| compound | symmetry | case | functional | remark | result |
|---|---|---|---|---|---|
| zinc-blende BP | F-43m | interstitial C | r²SCAN with HSE06 band edges | a lower state may be missing | most positive stable charge state 1 e; lowest stable charge state -1 e |
| trigonal Te | P3121 | Cl on Te's site | hybrid DFT (HSE06) | this method missed its lab check | most positive stable charge state 1 e; lowest stable charge state -1 e |
| CaF2 | Fm-3m | W on Ca's site | DD-RSH-CAM | a further charge may be stable; the carriers may be the host's own; a charge may not be stable | most positive stable charge state 4 e |
| α-aluminum(III) oxide | - | gallium incorporated on the aluminum sublattice (Ga_Al) | r²SCAN with HSE06 band edges | - | most positive stable charge state 0.00 e; lowest stable charge state -2 e |
| ZrO2 | Pca21 | Cu on Zr's site | hybrid DFT (HSE06) | the carriers may be the host's own; a charge may not be stable; this method missed its lab check | most positive stable charge state 4 e |
| h-BN | P63/mmc | Ta on B's site | hybrid DFT (HSE06) | - | most positive stable charge state 2 e; lowest stable charge state -2 e |
| germanium | - | substitutional barium atom (Ba_Ge) | DD-RSH-CAM | a further charge may be stable; this method missed its lab check | most positive stable charge state 0.00 e |
| YAG (yttrium aluminium garnet) | No. 230 | zinc incorporated on the aluminum sublattice (Zn_Al), Wyckoff position 24d, coordinated by 4 O at an average distance of 1.77 Å | DD-RSH-CAM | this method missed its lab check | most positive stable charge state 3 e; lowest stable charge state -1 e |
| orthorhombic hafnium zirconate | No. 65 | germanium incorporated on the zirconium sublattice (Ge_Zr) | r²SCAN with HSE06 band edges | - | most positive stable charge state 1 e; lowest stable charge state -2 e |
| zinc-blende GeSi | - | iron incorporated on the germanium sublattice (Fe_Ge) | hybrid DFT (HSE06) | a further charge may be stable; this method missed its lab check | most positive stable charge state 0.00 e |
| 4H-carborundum | - | hafnium incorporated on the carbon sublattice (Hf_C), 2b site, CN = 4 (Si), d_avg = 1.88 Å | DD-RSH-CAM | - | most positive stable charge state 3 e; lowest stable charge state -1 e |
| wurtzite BeO | P63mc | P on Be's site | hybrid DFT (HSE06) | - | most positive stable charge state 3 e; lowest stable charge state -3 e |
| B-ditantalum pentoxide | - | manganese incorporated on the tantalum sublattice (Mn_Ta) | DD-RSH-CAM | the carriers may be the host's own; a charge may not be stable; this method missed its lab check | most positive stable charge state 2 e |
| wurtzite cadmium(II) selenide | - | gadolinium incorporated on the cadmium sublattice (Gd_Cd) | DD-RSH-CAM | this method missed its lab check | most positive stable charge state 1 e; lowest stable charge state 0.00 e |
| gallium monoarsenide | - | copper incorporated on the gallium sublattice (Cu_Ga) | DD-RSH-CAM | a further charge may be stable; this method missed its lab check | most positive stable charge state 0.00 e; lowest stable charge state -2 e |
| cubic dysprosium sesquioxide | No. 206 | phosphorus incorporated on the oxygen sublattice (P_O) | r²SCAN with HSE06 band edges | a further charge may be stable; this method missed its lab check | most positive stable charge state 5 e; lowest stable charge state -1 e |
| zinc-blende InP | F-43m | Sn on P's site | r²SCAN+rVV10 with HSE06 band edges | this method missed its lab check | most positive stable charge state 1 e; lowest stable charge state -1 e |
| ZrSiO4 | I41/amd | Ti on Zr's site | r²SCAN with HSE06 band edges | this method missed its lab check | most positive stable charge state 0.00 e |
| 2H-moly disulfide | - | arsenic incorporated on the sulfur sublattice (As_S) | hybrid DFT (HSE06) | not checked against measurements | most positive stable charge state 0.00 e; lowest stable charge state -1 e |
| aluminium antimonide | - | chlorine incorporated on the antimony sublattice (Cl_Sb) | r²SCAN+rVV10 with HSE06 band edges | - | most positive stable charge state 2 e |
| alpha-TeO2 | P41212 | As on O's site | r²SCAN with HSE06 band edges | a further charge may be stable; this method missed its lab check | most positive stable charge state 3 e; lowest stable charge state -1 e |
| rhombohedral yttrium oxide fluoride | - | molybdenum incorporated on the yttrium sublattice (Mo_Y) | DD-RSH-CAM | - | most positive stable charge state 3 e |
| rhombohedral IGZO | No. 160 | bismuth incorporated on the gallium sublattice (Bi_Ga) | r²SCAN with HSE06 band edges | a further charge may be stable | most positive stable charge state 2 e; lowest stable charge state 0.00 e |
| zinc-blende aluminum monophosphide | - | boron interstitial (Bᵢ) | DD-RSH-CAM | a lower state may be missing; this method missed its lab check | most positive stable charge state 3 e; lowest stable charge state -1 e |